Relaxed structures from a DFT study of B on Se's site in MgZn3Se4 (P-43m)

They can include metastable forms and reference structures, such as a clean host or a free molecule. Learned potentials proposed many of the starting structures, and made any amorphous part.

A periodic cell (BMg6Se23Zn18, charge -3), relaxed in DD-RSH-CAM:
48
Lattice="-5.7376 -5.7376 5.7376 -5.7376 5.7376 5.7376 -5.7376 0 -11.4751" pbc="T T T"
Zn -8.554 -0.006 -8.586
Se -9.977 -1.441 -7.2
Se -7.182 1.503 -7.225
Mg -5.75 0.002 -5.798
Mg -11.452 -0.042 -5.719
Zn -8.573 2.867 -5.75
Mg -11.276 -5.56 -5.551
Zn -8.882 -3.15 -5.461
B -10.047 -4.3 -4.316
Se -12.936 -1.447 -4.251
Se -7.175 -1.429 -4.303
Se -10.004 1.463 -4.274
Zn -11.2 -3.143 -3.165
Zn -5.807 -2.838 -2.852
Zn -8.6 -0.046 -2.866
Zn -2.855 0.028 -2.882
Zn -14.313 -0.005 -2.817
Zn -11.482 2.868 -2.844
Se -7.197 -4.296 -1.464
Se -4.257 -1.457 -1.459
Se -7.181 1.462 -1.454
Se -9.985 4.269 -1.463
Se -10.042 -1.423 -1.442
Se -12.947 1.501 -1.442
Zn -8.592 -2.838 -0.08
Mg -11.527 0.001 -0.003
Mg -5.721 0 0.001
Zn -8.643 2.861 -0.011
Se -9.99 -4.275 1.414
Se -4.251 1.458 1.436
Se -12.947 -1.46 1.492
Se -7.192 -1.448 1.466
Se -10.043 1.467 1.486
Se -7.19 4.261 1.456
Zn -14.676 0.227 2.561
Zn -11.479 -2.872 2.812
Zn -5.72 -2.843 2.928
Zn -8.617 0.01 2.869
Zn -5.7 2.863 2.876
Se -7.183 -4.308 4.279
Se -10.021 -1.465 4.276
Se -7.191 1.455 4.288
Se -4.312 4.277 4.292
Zn -8.541 -2.847 5.738
Mg -11.486 0.028 5.728
Zn -8.597 2.868 5.78
Se -10.029 1.452 7.223
Se -7.172 4.283 7.158

A periodic cell (BMg6Se23Zn18, net moment 1 μB), relaxed in DD-RSH-CAM:
48
Lattice="-5.7376 -5.7376 5.7376 -5.7376 5.7376 5.7376 -5.7376 0 -11.4751" pbc="T T T"
Se -7.233 -1.425 -9.945
Zn -8.711 -0.059 -8.491
Se -7.3 1.462 -7.174
Se -10.014 -1.595 -7.058
Mg -5.73 0.007 -5.809
Mg -11.505 -0.053 -5.703
Zn -8.656 2.904 -5.714
Mg -11.594 -5.576 -5.583
Zn -8.552 -3.119 -5.547
Se -7.147 -1.477 -4.315
Se -10.041 1.451 -4.273
B -9.896 -4.067 -4.053
Zn -11.625 -3.177 -3.136
Zn -8.609 -0.054 -2.915
Zn -2.882 0.013 -2.867
Zn -5.765 2.859 -2.889
Zn -14.374 0.031 -2.822
Zn -11.441 2.906 -2.845
Se -10.035 -1.666 -1.677
Se -9.94 4.396 -1.581
Se -7.151 -4.258 -1.486
Se -12.882 1.446 -1.459
Se -7.231 1.444 -1.488
Se -4.271 -1.437 -1.435
Se -15.827 -1.309 -1.316
Mg -11.388 -0.117 -0.138
Zn -8.619 2.923 -0.063
Zn -8.615 -2.882 -0.048
Mg -5.761 0.029 0.02
Se -10.025 -4.277 1.44
Se -12.903 -1.44 1.404
Se -10.02 1.452 1.371
Se -7.223 -1.465 1.451
Se -4.325 1.473 1.544
Se -7.208 4.293 1.466
Zn -14.269 0.207 2.637
Zn -8.622 0.029 2.843
Zn -5.751 -2.845 2.891
Zn -11.423 2.882 2.85
Zn -5.761 2.938 2.947
Se -10.053 -1.445 4.246
Se -7.25 -4.228 4.308
Se -7.202 1.455 4.302
Mg -11.479 0.008 5.741
Zn -8.701 -2.841 5.76
Zn -8.601 2.882 5.757
Se -7.295 -1.463 7.228
Se -10.033 1.483 7.212

A periodic cell (BMg6Se23Zn18, charge -1, net moment 2 μB), relaxed in DD-RSH-CAM with forces of up to 0.20 eV/Å left:
48
Lattice="-5.7376 -5.7376 5.7376 -5.7376 5.7376 5.7376 -5.7376 0 -11.4751" pbc="T T T"
Se -7.199 -1.416 -10.001
Zn -8.654 -0.068 -8.514
Se -7.262 1.459 -7.177
Se -9.988 -1.58 -7.078
Mg -5.754 -0.011 -5.779
Mg -11.48 -0.054 -5.714
Zn -8.642 2.894 -5.74
Mg -11.395 -5.528 -5.516
Zn -8.643 -3.209 -5.497
Se -7.202 -1.48 -4.307
Se -10.037 1.461 -4.273
B -10.032 -4.176 -4.197
Zn -11.476 -3.167 -3.102
Zn -5.746 -2.84 -2.87
Zn -8.632 -0.054 -2.879
Zn -2.864 0.018 -2.853
Zn -11.47 2.907 -2.856
Zn -5.76 2.869 -2.889
Zn -14.36 -0.005 -2.836
Se -9.967 4.392 -1.569
Se -7.209 -4.272 -1.496
Se -10.068 -1.542 -1.545
Se -12.911 1.46 -1.469
Se -7.222 1.457 -1.473
Se -15.826 -1.371 -1.373
Se -4.281 -1.441 -1.441
Mg -11.44 -0.039 -0.063
Zn -8.638 2.931 -0.065
Zn -8.631 -2.852 -0.049
Mg -5.756 0.025 0.02
Se -10.021 -4.283 1.448
Se -12.927 -1.445 1.43
Se -10.02 1.485 1.422
Se -7.211 -1.467 1.464
Se -4.297 1.458 1.516
Se -7.207 4.288 1.455
Zn -14.391 0.234 2.564
Zn -5.741 -2.856 2.915
Zn -8.619 0.024 2.854
Zn -5.742 2.91 2.915
Se -7.198 -4.278 4.322
Se -10.035 -1.452 4.267
Se -7.197 1.453 4.298
Mg -11.495 0.024 5.722
Zn -8.629 -2.857 5.756
Zn -8.594 2.889 5.759
Se -7.244 -1.466 7.226
Se -10.029 1.473 7.204

A periodic cell (BMg6Se23Zn18, charge +1, net moment 2 μB), relaxed in DD-RSH-CAM with forces of up to 0.16 eV/Å left:
48
Lattice="-5.7376 -5.7376 5.7376 -5.7376 5.7376 5.7376 -5.7376 0 -11.4751" pbc="T T T"
Se -7.38 1.482 -7.123
Zn -8.282 -2.552 -6.093
Mg -11.516 -0.016 -5.663
Mg -5.775 0.156 -5.733
Zn -8.692 2.962 -5.714
Mg -11.434 -5.633 -5.443
Se -7.158 -1.436 -4.294
Se -10.041 1.491 -4.269
Se -12.829 -1.584 -4.188
B -10.45 -5.159 -3.308
Zn -11.604 2.91 -3.039
Zn -11.395 -3.253 -2.9
Zn -14.318 -0.088 -2.878
Zn -8.663 -0.006 -2.891
Zn -2.825 0.05 -2.801
Se -10.299 4.781 -1.968
Se -9.998 -1.584 -1.585
Se -7.086 -4.212 -1.465
Se -4.273 -1.429 -1.487
Se -12.87 1.432 -1.5
Se -7.182 1.467 -1.534
Se -15.818 -1.312 -1.354
Mg -11.366 -0.072 -0.121
Zn -8.572 -2.837 -0.032
Mg -5.717 0.016 -0.012
Zn -8.281 2.627 0.259
Se -7.151 -1.472 1.446
Se -12.844 -1.446 1.392
Se -1.647 -1.442 1.39
Se -10 1.419 1.417
Se -9.943 -4.261 1.456
Se -4.334 1.531 1.465
Se -7.156 4.34 1.493
Zn -14.039 0.245 2.635
Zn -5.74 -2.952 2.849
Zn -11.399 -2.837 2.846
Zn -11.393 2.9 2.83
Zn -8.551 -0.033 2.872
Zn -2.97 0.036 2.864
Zn -5.71 2.934 2.969
Se -9.957 -1.474 4.28
Se -4.362 -1.466 4.288
Se -7.182 1.445 4.286
Se -7.123 -4.295 4.372
Mg -11.427 -0.022 5.702
Zn -8.675 2.817 5.68
Zn -8.558 -2.862 5.778
Se -9.99 1.392 7.202

A periodic cell (BMg6Se23Zn18, net moment 3 μB), relaxed in DD-RSH-CAM:
48
Lattice="-5.7376 -5.7376 5.7376 -5.7376 5.7376 5.7376 -5.7376 0 -11.4751" pbc="T T T"
Se -7.187 -1.431 -10.015
Zn -8.616 -0.022 -8.575
Se -10.025 -1.499 -7.158
Se -7.184 1.467 -7.22
Zn -8.608 2.874 -5.751
Mg -5.769 -0.012 -5.731
Mg -11.399 -5.649 -5.641
Zn -8.708 -2.966 -5.634
Se -12.917 -1.498 -4.267
Se -7.237 -1.491 -4.28
Se -10.03 1.467 -4.278
B -9.991 -4.246 -4.242
Zn -11.385 -2.965 -2.955
Zn -5.746 -2.871 -2.873
Zn -14.337 -0.021 -2.866
Zn -8.62 -0.001 -2.874
Zn -2.877 0.01 -2.851
Zn -11.502 2.872 -2.857
Se -7.234 -4.277 -1.492
Se -10.024 -1.49 -1.487
Se -4.297 -1.454 -1.454
Se -7.213 1.468 -1.465
Se -10.033 4.319 -1.493
Se -15.773 -1.429 -1.432
Se -12.975 1.467 -1.436
Zn -8.618 -2.877 0
Mg -11.487 -0.015 -0.027
Mg -5.752 0.015 0.013
Zn -8.619 2.9 -0.022
Se -10.025 1.466 1.431
Se -10.039 -4.276 1.469
Se -7.204 -1.47 1.463
Se -12.977 -1.423 1.455
Se -4.288 1.463 1.492
Se -7.211 4.296 1.458
Zn -14.445 0.102 2.774
Zn -5.744 -2.883 2.877
Zn -11.504 -2.844 2.863
Zn -8.62 0.008 2.857
Zn -5.755 2.891 2.884
Se -7.184 -4.29 4.31
Se -10.023 -1.457 4.279
Se -7.211 1.462 4.28
Zn -8.618 -2.877 5.745
Mg -11.494 0.015 5.721
Mg -5.753 -0.004 5.742
Zn -8.606 2.887 5.74
Se -10.011 1.456 7.193

A periodic cell (BMg6Se23Zn18, net moment 3 μB), relaxed in HSE06 with forces of up to 0.10 eV/Å left:
48
Lattice="-5.7376 -5.7376 5.7376 -5.7376 5.7376 5.7376 -5.7376 0 -11.4751" pbc="T T T"
Se -7.194 -1.437 -10.008
Zn -8.616 -0.023 -8.575
Se -10.018 -1.505 -7.165
Se -7.19 1.474 -7.226
Zn -8.609 2.874 -5.751
Mg -5.769 -0.012 -5.731
Mg -11.399 -5.649 -5.641
Zn -8.708 -2.966 -5.634
Se -12.924 -1.504 -4.26
Se -7.243 -1.497 -4.274
Se -10.025 1.473 -4.272
B -9.987 -4.24 -4.236
Zn -11.386 -2.965 -2.955
Zn -5.746 -2.871 -2.873
Zn -14.337 -0.022 -2.866
Zn -8.62 -0.001 -2.874
Zn -2.877 0.009 -2.851
Zn -11.503 2.872 -2.857
Se -7.24 -4.271 -1.497
Se -10.018 -1.496 -1.494
Se -4.291 -1.46 -1.46
Se -7.218 1.474 -1.47
Se -10.028 4.312 -1.499
Se -15.766 -1.436 -1.439
Se -12.982 1.474 -1.442
Zn -8.618 -2.877 0
Mg -11.488 -0.015 -0.028
Mg -5.751 0.014 0.013
Zn -8.619 2.9 -0.022
Se -10.02 1.472 1.437
Se -10.034 -4.27 1.474
Se -7.21 -1.476 1.469
Se -12.983 -1.429 1.461
Se -4.282 1.47 1.498
Se -7.216 4.29 1.465
Zn -14.446 0.101 2.774
Zn -5.744 -2.883 2.877
Zn -11.504 -2.843 2.863
Zn -8.62 0.007 2.857
Zn -5.755 2.891 2.884
Se -7.189 -4.284 4.304
Se -10.017 -1.463 4.274
Se -7.216 1.468 4.274
Zn -8.617 -2.877 5.745
Mg -11.493 0.015 5.721
Mg -5.753 -0.005 5.742
Zn -8.605 2.886 5.74
Se -10.004 1.463 7.199

A periodic cell (BMg6Se23Zn18, charge -1, net moment 2 μB), relaxed in HSE06:
48
Lattice="-5.7376 -5.7376 5.7376 -5.7376 5.7376 5.7376 -5.7376 0 -11.4751" pbc="T T T"
Se -7.211 -1.426 -9.99
Zn -8.654 -0.063 -8.513
Se -7.263 1.476 -7.195
Se -9.992 -1.578 -7.092
Mg -5.756 -0.006 -5.781
Mg -11.487 -0.053 -5.708
Zn -8.64 2.891 -5.741
Mg -11.401 -5.531 -5.52
Zn -8.645 -3.203 -5.49
Se -7.203 -1.492 -4.295
Se -10.028 1.467 -4.263
B -10.022 -4.181 -4.194
Zn -11.466 -3.167 -3.112
Zn -5.737 -2.839 -2.868
Zn -8.629 -0.055 -2.881
Zn -2.866 0.019 -2.856
Zn -11.473 2.902 -2.854
Zn -5.763 2.871 -2.894
Zn -14.357 0 -2.834
Se -10.052 -1.549 -1.552
Se -9.968 4.373 -1.57
Se -7.211 -4.259 -1.507
Se -12.921 1.467 -1.462
Se -7.227 1.465 -1.484
Se -15.813 -1.38 -1.385
Se -4.267 -1.448 -1.447
Mg -11.432 -0.042 -0.064
Zn -8.633 2.928 -0.063
Zn -8.628 -2.854 -0.049
Mg -5.756 0.024 0.019
Se -12.936 -1.448 1.431
Se -10.013 1.493 1.429
Se -10.015 -4.273 1.453
Se -7.22 -1.472 1.47
Se -4.291 1.466 1.521
Se -7.213 4.283 1.466
Zn -14.387 0.235 2.567
Zn -5.747 -2.856 2.915
Zn -8.62 0.023 2.853
Zn -5.742 2.909 2.915
Se -7.213 -4.271 4.315
Se -10.032 -1.461 4.257
Se -7.206 1.462 4.29
Mg -11.494 0.025 5.722
Zn -8.633 -2.854 5.757
Zn -8.596 2.884 5.763
Se -7.253 -1.481 7.242
Se -10.026 1.48 7.217

A periodic cell (BMg6Se23Zn18, charge +4, atomic moments summing to 0.5 μB), relaxed in r2SCAN:
48
Lattice="-5.7376 -5.7376 5.7376 -5.7376 5.7376 5.7376 -5.7376 0 -11.4751" pbc="T T T"
Se -7.195 -1.428 -9.832
B -5.908 -0.141 -8.801
Se -6.952 1.204 -7.641
Zn -8.251 -2.476 -6.119
Mg -5.654 0.058 -5.686
Zn -8.893 3.202 -5.448
Se -9.962 1.392 -4.353
Se -7.168 -1.429 -4.306
Zn -11.493 2.582 -2.962
Zn -8.565 0.019 -2.889
Zn -2.829 0.042 -2.832
Zn -11.743 -2.452 -2.686
Se -10.251 4.549 -1.948
Se -7.167 -4.203 -1.508
Se -9.931 -1.488 -1.529
Se -4.292 -1.396 -1.511
Se -7.231 1.545 -1.528
Se -15.757 -1.381 -1.447
Se -12.94 1.417 -1.449
Zn -8.594 -2.89 0.018
Mg -11.333 0.031 -0.048
Mg -5.793 0.024 -0.047
Mg -0.075 0.001 0.039
Zn -8.283 2.647 0.311
Se -12.786 -1.505 1.376
Se -7.219 -1.455 1.422
Se -4.377 1.561 1.407
Se -9.944 -4.261 1.483
Se -9.984 1.486 1.479
Se -7.166 4.386 1.473
Zn -5.818 -2.867 2.814
Zn -8.591 -0.04 2.849
Zn -3.22 0.025 2.784
Zn -11.427 2.908 2.819
Zn -11.36 -2.886 2.891
Zn -5.759 2.951 2.872
Zn -13.886 -0.238 3.049
Se -7.193 1.492 4.199
Se -7.18 -4.233 4.313
Se -4.359 -1.481 4.264
Se -9.993 -1.436 4.258
Zn -8.842 2.673 5.435
Zn -8.645 -2.876 5.699
Mg -5.804 0.027 5.696
Mg -11.419 0.056 5.712
Se -7.306 -1.392 7.146
Se -9.999 1.551 7.208
Zn -8.651 0.067 8.565
